{"formula": "(1 0 0) ScZn2Ga2 surface", "sg": "No. 139", "case": "thickness t = 5.9 Å", "xc": "HISS", "remark": "doubtful: it includes the strain energy of another functional's geometry", "surface energy γ [J/m^2]": 1.41}
{"formula": "(0001) Ti6Al2O surface", "sg": "No. 164", "case": "thickness t = 13.9 Å", "xc": "GAM", "remark": "doubtful: it includes the strain energy of another functional's geometry", "surface energy γ [J/m^2]": 2.77}
{"formula": "(11-20) SrCaCu2As2 surface", "sg": "No. 164", "case": "thickness t = 4.2 Å", "xc": "GGA-PBEsol", "surface energy γ [J/m^2]": 1.02}
{"formula": "(1 1 0) VRuRhZn surface", "sg": "No. 216", "case": "thickness t = 6.3 Å", "xc": "HSE", "remark": "doubtful: it includes the strain energy of another functional's geometry", "surface energy γ [J/m^2]": 2.66}
{"formula": "(0001) PdAu3 surface", "sg": "No. 194", "case": "thickness t = 9.4 Å", "xc": "MS0", "remark": "doubtful: it includes the strain energy of another functional's geometry", "surface energy γ [J/m^2]": 1.06}
{"formula": "Nb3MoRu2", "sg": "Cmmm", "case": "(100) surface, 8.9 Å film", "xc": "GGA-PBEsol", "surface energy γ [J/m^2]": 2.67}
{"formula": "(11-20) TiNb2Ru3 surface", "sg": "No. 164", "case": "thickness t = 4.4 Å", "xc": "HSE", "remark": "doubtful: it includes the strain energy of another functional's geometry", "surface energy γ [J/m^2]": 2.21}
{"formula": "(10-10) Cu5Si surface", "sg": "No. 189", "case": "thickness t = 11.4 Å", "xc": "PET-OMAD-S (machine-learned potential)", "surface energy γ [J/m^2]": 1.74}
{"formula": "(0 0 1) NbCo surface", "sg": "No. 62", "case": "thickness t = 5.0 Å", "xc": "r²SCAN", "surface energy γ [J/m^2]": 2.49}
{"formula": "TaWMo4", "sg": "Cmmm", "case": "(100) surface, 8.9 Å film", "xc": "EAM (force field)", "surface energy γ [J/m^2]": 2.26}
{"formula": "(1 1 1) Cu3Au-type Mn3Sb surface", "case": "thickness t = 8.7 Å", "xc": "r2SCAN+rVV10", "surface energy γ [J/m^2]": 1.12}
{"formula": "(1 1 0) MgTi4Rh5 surface", "sg": "No. 123", "case": "thickness t = 4.4 Å", "xc": "optB88-vdW", "remark": "doubtful: it includes the strain energy of another functional's geometry", "surface energy γ [J/m^2]": 1.86}
{"formula": "(3 1 1) face-centered cubic Pd surface", "case": "thickness t = 10.5 Å", "xc": "MEAM (force field)", "surface energy γ [J/m^2]": 1.73, "expt.": "Pd (fcc, Fm-3m): mean surface energy 2.1 J/m²"}
{"formula": "(1 0 0) Hf2B3 surface", "sg": "No. 63", "case": "thickness t = 5.2 Å", "xc": "HSEsol", "remark": "doubtful: it includes the strain energy of another functional's geometry", "surface energy γ [J/m^2]": 3.95}
{"formula": "(11-20) RbMgCrF6 surface", "sg": "No. 149", "case": "thickness t = 5.2 Å", "xc": "SevenNet-0 (machine-learned potential)", "surface energy γ [J/m^2]": 0.54}
{"formula": "(11-20) PbCd2STe2 surface", "sg": "No. 156", "case": "thickness t = 4.7 Å", "xc": "r²SCAN", "surface energy γ [J/m^2]": 0.21}
{"formula": "(11-20) LaIrZn surface", "sg": "No. 187", "case": "thickness t = 10.8 Å", "xc": "r2SCAN+D3(BJ)-ATM+SOC", "surface energy γ [J/m^2]": 1.37}
{"formula": "(11-20) AgCuAl4 surface", "sg": "No. 156", "case": "thickness t = 4.2 Å", "xc": "r²SCAN", "remark": "doubtful: the cells may differ in a second way, such as a distortion that only some of them made, so their differences needn't come from the stated change", "surface energy γ [J/m^2]": 1.09}
{"formula": "(10-10) TaWN surface", "sg": "No. 157", "case": "thickness t = 18.0 Å", "xc": "MS-PBEl", "remark": "doubtful: it includes the strain energy of another functional's geometry", "surface energy γ [J/m^2]": 2.51}
{"formula": "(1 1 0) Y2IrIn surface", "sg": "No. 123", "case": "thickness t = 7.3 Å", "xc": "GGA-PBEsol", "surface energy γ [J/m^2]": 1.18}
{"formula": "Al3AsSb2", "sg": "I-4m2", "case": "(100) surface, 4.3 Å film", "xc": "r2SCAN+rVV10", "surface energy γ [J/m^2]": 0.67}
{"formula": "(1 0 0) inverse perovskite Ba3GeO surface", "sg": "No. 62", "case": "thickness t = 7.5 Å", "xc": "r²SCAN", "surface energy γ [J/m^2]": 0.41}
{"formula": "SrScPt2Ga2", "sg": "P-3m1", "case": "(11-20) surface, 8.8 Å film", "xc": "HSE", "remark": "doubtful: it includes the strain energy of another functional's geometry", "surface energy γ [J/m^2]": 1.23}
{"formula": "(11-20) BaRh2In surface", "sg": "No. 166", "case": "thickness t = 4.6 Å", "xc": "r²SCAN", "surface energy γ [J/m^2]": 0.99}
{"formula": "LaRuIrP2", "sg": "P4/nmm", "case": "(100) surface, 8.4 Å film", "xc": "HSE", "remark": "doubtful: it includes the strain energy of another functional's geometry", "surface energy γ [J/m^2]": 1.57}
{"formula": "(0 0 1) Sr3SiO surface", "sg": "No. 62", "case": "thickness t = 7.0 Å", "xc": "r2SCAN+D4", "surface energy γ [J/m^2]": 0.65}
{"formula": "(1 1 0) WMo3 surface", "sg": "No. 225", "case": "thickness t = 4.4 Å", "xc": "MACE-MPA-0 (machine-learned potential)", "surface energy γ [J/m^2]": 2.68}
{"formula": "(1 0 0) RhCo8 surface", "sg": "No. 139", "case": "thickness t = 3.7 Å", "xc": "GGA-PBEsol", "surface energy γ [J/m^2]": 2.83}
{"formula": "(0 0 1) WIr8 surface", "sg": "No. 139", "case": "thickness t = 5.8 Å", "xc": "LDA", "remark": "doubtful: it includes the strain energy of another functional's geometry", "surface energy γ [J/m^2]": 4.17}
{"formula": "(1 1 0) Heusler MnCu2In surface", "case": "thickness t = 8.6 Å", "xc": "AM05", "surface energy γ [J/m^2]": 1.54}
{"formula": "Ni6Zn8Ga", "sg": "R-3", "case": "(0001) surface, 9.7 Å film", "xc": "r²SCAN", "surface energy γ [J/m^2]": 1.46}
{"formula": "Ag4Zn2Ga5", "sg": "C2/m", "case": "(001) surface, 12.6 Å film", "xc": "r²SCAN", "surface energy γ [J/m^2]": 0.90}